Calculated properties

When the reaction Pt(MeCp)Me3 → Pt(MeCp)Me2* + Me* (dissociative adsorption) on Co(0001) clean surface (0.84 nm² simulation cell) is calculated with r2SCAN+rVV10, the Bader charge of the reacting Co atom at the transition state is 0.08 e, the Bader charge of the reacting Pt atom at the transition state is 0.48 e and the Bader charge of the reacting C atom at the transition state is -0.46 e.
When the reaction SiH3CH3* → CH3* + SiH3* on Si-terminated TaSi2(10-12) precovered with 7.9 CH3 per nm² (periodic surface cell of 1.53 square nanometres) is calculated with harmonic transition-state theory on optB88-vdW//rev-vdW-DF2 (remark: the same calculation in rev-vdW-DF2 missed its lab check on clean surfaces' barriers; the layer has a lower arrangement that the search missed; the barrier may be too high, as the path starts above the reactants' lowest state; the surface itself rearranges; counts from the reactant's rearranged layer; the top may be too high, as its layer is in a higher form than the reactant's; further bonds break past the saddle), the log10 of the reaction probability per collision from the gas (300 °C, if the layer doesn't block it) is -22.6.
We ran r2SCAN+rVV10 on the band of the antisymmetric deformation of CH3 bonded to C (mixed with the scissor of CH2 bonded to C and N; antisymmetric deformation of CH3 bonded to N; 8 modes per cell) at the reacting site after the step Si-H* + Hf(NEtMe)4 → Si-Hf(NEtMe)3* + HNEtMe on hydrogen-covered (100) face of Si0.5Ge0.5 (2×1 phase, one H bound to each dimer atom) (slab model with a cell area of 1.2 nm²) (remark: not checked against measurements; one random arrangement of the alloy; the product may have lower forms) and found that its infrared intensity (per cell, field normal to the surface) is 10 km/mol.
When an N vacancy with added O near the interface of Si3N4 on Si(001) (2.1 Å into the amorphous Si3N4 from interface 1) is calculated with r2SCAN (remark: one site in one model; one charge is only metastable; includes a wider rearrangement of the stack; the defect moves or rebonds away from this site; the same calculation in HSE06 missed its lab check), the transition level above valence band of Si (0/-1) is -0.74 eV.
We ran r2SCAN-D4//ωB97X-D3(BJ) on gaseous Fe(OAc)3⁺ (triplet, cation of: tris(acetato)iron) (remark: the quintet is spin-contaminated, so the true gap may differ much) and found that its electronic energy of the quintet relative to the triplet is 1.10 eV.
We ran r2SCAN on an O atom (bonded to 1 Ga and 2 Zn; to 1 In, 1 Ga and 2 Zn without the defect; 2.75 Å from the defect) at an O vacancy (charge +2; the missing O was bonded to 1 In and 2 Zn; nearest metals Zn at 2.0 Å, Zn at 2.4 Å, In at 2.7 Å, Ga at 3.1 Å and Ga at 3.5 Å) in amorphous InGaZnO_x (In/Ga/Zn molar ratio 1/1/2) (remark: not checked against measurements; a learned potential made the glass; without the cell's charged background, about 0.2 eV higher per unit of positive charge; with the core hole its sign may differ) and found that its initial-state O 1s binding-energy shift (relative to its element's mean in the defect-free film) is 0.28 eV and its initial-state O 1s binding-energy shift (relative to the same atom without the defect) is 0.04 eV.
We ran ωB97M-V//r2SCAN+rVV10 with a CCSD(T) cluster correction on the reaction C2H2(g) → C2H2* (addition to dangling bonds; one C atom bonds to the bare site) at a bare C atom on diamond(001)-2x1, H-covered except at the site (adjacent C-H group, surface supercell of 1.01 nm²) (remark: not checked against measurements) and found that its adsorption energy before reaction (negative if bound) is -0.24 eV and its reaction energy (from the separated reactants to the product) is -1.42 eV.
We ran LAK on r2SCAN geometries on an O atom (bonded to 1 Ga and 2 Zn; 3.71 Å from the defect) at interstitial H (charge -1; as H on metal; nearest metals Zn at 1.7 Å, Zn at 1.7 Å, Zn at 3.2 Å, Ga at 3.3 Å and Ga at 3.3 Å) in gallium zinc oxide (amorphous, 1 Ga per 1 Zn) (remark: such values missed their lab check; a learned potential made the glass; usually not the lowest form at this charge) and found that its quadrupole coupling C_Q of ¹⁷O is 5.32 MHz.
When outward diffusion of H at the Al-terminated Al3Ti(110) surface (the most weakly bound atom of an adsorbed layer of 10.0 H atoms/nm² (7 per cell), with the others left on the surface, from its most stable site up to 2.15 Å deep to that on the surface) is calculated with BEEF-vdW on rescaled rev-vdW-DF2 geometries (remark: not checked against measurements), the overall barrier (without zero-point energy) is 0.11 eV.
We ran PBE0-D3(BJ)/SMD//B3LYP-D4 with no outer waters on the equilibrium [V(H2O)6]³⁺ + C6H5O7³⁻ ⇌ [V(C6H5O7)(H2O)3] + 3 H2O in aqueous solution (ligand, in any protonation state: citrate) (remark: the same calculation in ωB97M-V/SMD missed its lab check; the method's mean absolute error on like measurements is 10.0 log units) and found that its log10 of the binding constant at 25 °C is 40.4.
When gaseous ZnF2 (name: zinc difluoride) is calculated with binary-encounter-Bethe (BEB) theory on G0W0 levels//ωB97X-D3(BJ) (remark: this method missed its lab check), the peak total electron-impact ionization cross section is 5.39 Å².
When a Zn atom (bonded to 4 O; 2.73 Å from the defect) at an O vacancy holding one H (charge -1; as H on metal; the missing O was bonded to 4 Zn; nearest metals Zn at 1.8 Å, Zn at 1.8 Å, Zn at 2.0 Å, Zn at 2.2 Å and Ga at 3.1 Å) in gallium zinc oxide (amorphous, 1 Ga per 2 Zn) is calculated with LAK on r2SCAN geometries (remark: such values missed their lab check; a learned potential made the glass; it may ionize in a larger cell; metals trap two of the electrons, and in HSE06 such forms are almost never as stable as charge +1), the quadrupole coupling C_Q of ⁶⁷Zn is 15.7 MHz.
When one Kr atom in amorphous TiSi2O6 (at one cell's bottleneck, in a ring of 3 Ti, 4 Si and 7 O atoms, centred 2.19 Å from the nearest atom of the undisturbed glass, closest contact Kr to O 2.66 Å) is calculated with r2SCAN+rVV10 (remark: not checked against measurements; a learned potential made the glass; counted from a lower form of the glass), the barrier to diffusion (highest point of the easiest path through the glass, relative to the lowest site) is 1.93 eV.
When gaseous AsH(SiH3) (name: hydrido(silyl)arsenic) is calculated with binary-encounter-Bethe (BEB) theory on Hartree-Fock orbitals with an ωB97M-V threshold (remark: this method missed its lab check), the peak total electron-impact ionization cross section is 9.06 Å².
When a dangling bond of Si3≡Si• type near the Si(001)/HfO2 interface (0.6 Å into the Si from interface 1, the upper (001) face of Si against HfO2, total charge 0, reaction: Si-H + H′2 → Si-H′ + HH′) is calculated with RPBE + transition-state theory with a kT/h prefactor (remark: one path at one site in one model; an end point may not be fully relaxed; more than one step, with one saddle converged; the same calculation in HSE06 missed its lab check), the log10 of the zero-point-corrected forward rate per second (at 125 °C) is -11.7, the log10 of the zero-point-corrected forward rate per second (at 400 °C) is -1.4, the log10 of the zero-point-corrected reverse rate per second (at 125 °C) is -11.5 and the log10 of the zero-point-corrected reverse rate per second (at 400 °C) is -1.3.
When a substitutional Pt dopant in alpha-germanium (at the measured lattice, charge -1, spin 1/2, about Cs symmetry, nucleus: Ge with 4 Ge at 2.45 Å, 6.2 Å from the atom with the most spin, mean of 2 alike) is calculated with r2SCAN on HSE06 geometries (remark: sensitive to the k-mesh), the net spin on the atom (in its Voronoi cell) is 0.036 electrons.
We ran DD-r2SCAN on W on Hf's site in HfO2 (Pca21) (net spin 2 μB at charge 0 and 3 μB at charge -1) and found that its transition level above valence band (0/-1) is 5.19 eV and its transition level below conduction band (0/-1) is 1.68 eV.
We ran HSE06 on Ti-site Mn in tetragonal lead titanate (remark: this method missed its lab check on levels) and found that its zero phonon line (electron capture at charge -1) is 1.63 eV, its relaxation energy (electron capture at charge -1) is 1.34 eV, its mean phonon energy (electron capture at charge -1) is 70 meV, its lower bound on the Huang Rhys factor (electron capture at charge -1) is 19.3 and its classical barrier to nonradiative capture (electron capture at charge -1) is 0.02 eV.
When Mo substituted on the Co sublattice at the Si-terminated CoSi2(111) ‖ β-Si3N4(0001) coincidence interface (area per solute 0.49 nm², supercell with 4:1 surface cells, rotation angle 0°, in-plane strains in Si3N4 of -1.2% and -1.2%) is calculated with PBEsol (remark: the same calculation in r2SCAN missed its lab check; an idealized interface, with no sites tried inside the Si3N4; depends on the coverage, as the cell is narrow; the fracture surfaces are metastable), the Rice-Wang change in the work of separation per solute atom (negative if embrittling) (solute on the CoSi2 fracture surface) is 0.42 eV.
We ran ωB97X-D3(BJ) on the gas-phase abstraction MoHCp(CO)3 + CH3 → MoCp(CO)3 + CH4 and found that its Mo-H distance (reacting bond in the first reactant) is 1.70 Å, its Mo-H Mayer bond order (reacting bond in the first reactant) is 0.72 and its Hirshfeld charge on the Mo in the first reactant is 0.30 e.
We ran RPBE-D3//r2SCAN+rVV10 on ZnEt2 adsorbed on bare amorphous Al2O3 (molecular adsorption, coverage 0.90 nm⁻²) (remark: not checked against measurements; one small patch, and a learned potential made the glass; at best metastable, as a reacted form is lower in r2SCAN+rVV10; a bond of the surface opens) and found that its adsorption energy (negative if bound) is -1.20 eV.
When the reactant complex of the gas-phase protolysis Rh(cod)Cp + HBr → Rh(cod)Br + CpH (singlet; cod: 1,5-cyclooctadiene) is calculated with PW6B95-D3(BJ)//ωB97X-D3(BJ) (remark: not checked against measurements), the enthalpy at 298 K relative to the separated reactants is -28.5 kJ/mol.
When the reaction Ru(cod)(CO)3* → Ru(cyclo[CCH2CH2CHCHCH2CH2CH])(CO)3* + H* on Ru(0001) precovered with 7.5 NH per nm² (1.59 nm² cell, cod: 1,5-cyclooctadiene) is calculated with optB88-vdW//rev-vdW-DF2 (remark: the same calculation in rev-vdW-DF2 missed its lab check on clean surfaces' barriers; it may split as it lands; the layer has a lower arrangement that the search missed; the barrier may be too high, as the path starts above the reactants' lowest state; the saddle has no imaginary mode on a rigid slab), the activation barrier from the adsorbed reactant is 1.14 eV.
When hydrolysis of the Si–O bond in the SiO2 cluster model Si(OSiH3)F2-OSiH3 by H2O in aqueous solution (pure water, 2 explicit water molecules added, via the associative pathway) is calculated with PBE0-D3(BJ)/SMD//B3LYP-D4 (remark: this method missed its lab check), the Gibbs energy of the reactant complex relative to the separated reactants (25 °C) is 31.5 kJ/mol, the Gibbs energy of the first transition state relative to the separated reactants (Si-O forms, 25 °C) is 45.9 kJ/mol, the Gibbs energy of the first intermediate relative to the separated reactants (adduct, 25 °C) is 26.9 kJ/mol, the Gibbs energy of the second transition state relative to the separated reactants (H transfer, 25 °C) is 58.1 kJ/mol, the Gibbs energy of the second intermediate relative to the separated reactants (adduct, 25 °C) is 37.5 kJ/mol and the Gibbs energy of the third intermediate relative to the separated reactants (adduct, 25 °C) is 45.6 kJ/mol.
When the band of the symmetric Si-C stretch of CH3 bonded to Si (one mode per cell) at the reacting site after the step SiMe3(NMe2) → SiMe3* + NMe2* on uncovered InP(110) (slab model with a cell area of 1.5 nm²) is calculated with PBEsol (remark: the product may have lower forms), the harmonic wavenumber is 615 cm-1.
When a Zn atom (bonded to 4 O at 1.96 to 2.00 Å) (the lower in coupling of 2 such) in amorphous In-Ga-Zn oxide (In:Ga:Zn = 1:4:1) (defect-free, quenched sample 3) is calculated with LAK on r2SCAN geometries (remark: such values missed their lab check; a learned potential made the glass), the quadrupole coupling C_Q of ⁶⁷Zn is 18.2 MHz.
We ran rev-vdW-DF2 on an ordered monolayer of the alcohol C18H38O (R-OH → RO* + ½ H2, R = octadecyl) on bare Al(111) surface (molecules packed at 3.63 per nm², 1 to a cell) (remark: this kind of calculation missed its lab check; such tilts were far too large) and found that its tilt of the tails from the surface normal is 49 degrees.
We ran RPBE//rev-vdW-DF2 on the elementary step H2* → 2H* on Ir(111) with a N precoverage of 5.8 × 10¹⁴ atoms/cm² (periodic surface cell of 1.03 square nanometres) (remark: the saddle is mainly another motion than the bond's breaking; the clean surface's value is doubtful) and found that its energy of the transition state less that on the clean surface, both relative to the gas is -0.02 eV.
We ran HSE06-D3(BJ)//r2SCAN+rVV10 on the etch step (*Ge)SiCl3 + *Si-Cl → *Ge-*Si + SiCl4(g), where the two that stay were already bonded before the step (SiCl4 leaving, with a neighbour's Cl; once the site has reacted with 2 Cl2; Ge in place of two of the site's Si neighbours) on Si(100)-(2×1) slab fully Cl-capped at the dimers, one Cl per dimer atom (in-plane supercell area: 1.18 nm2) (remark: not checked against measurements; includes the strain of a crowded layer) and found that its reaction energy (to the adsorbed products, before desorption) is -0.69 eV.
We ran ωB97M-V/SMD//B3LYP-D4 on the second transition state in the aqueous cleavage of the Si-O bond of Si(OSiH3)(OH)2-OH (a cluster model of SiO2) by HF with H3PO4 (3 further explicit waters, etchant at 1 mol/L, its parts already together, associative path; at this point: H transfer) and found that its Si-O Wiberg bond order (bond to the leaving group) is 0.58, its intrinsic atomic orbital charge on the central Si is 1.92 e and its intrinsic atomic orbital charge on the leaving O is -0.77 e.
When S on As's site in free-standing monolayer arsenene (buckled honeycomb) is calculated with HSE06 (remark: such sites, shapes and spins missed their lab check), the net spin moment (charge +1) is 0.0 μB, the distance from the S atom to its nearest neighbour, As (charge +1) is 2.36 Å, the Bader charge of the S atom (charge +1) is -0.57 e, the net spin moment (charge 0) is 1 μB, the distance from the S atom to its nearest neighbour, As (charge 0) is 2.28 Å and the Bader charge of the S atom (charge 0) is -0.62 e.
We ran PBE0-D3(BJ) on r2SCAN+rVV10 geometries on the reaction Si-H + H2 → Si-H + H2 of one molecule with one Si-H bond in Si-rich hydrogenated amorphous silicon nitride (a-SiN:H, 13 at.% H, Si52N56H16 supercell) (representative Si–H bond (1.46 Å) at an Si with 1 H, 2 N and 1 Si neighbours, the leaving H having 1 Si neighbours) (remark: the glass is a bond-switching model) and found that its calculated gap of the cell at Γ (before the molecule comes) is 3.99 eV, its calculated gap of the cell at Γ (with the molecule beside it, before it reacts) is 4.03 eV, its calculated gap of the cell at Γ (at the transition state) is 3.98 eV and its calculated gap of the cell at Γ (in the product) is 4.00 eV.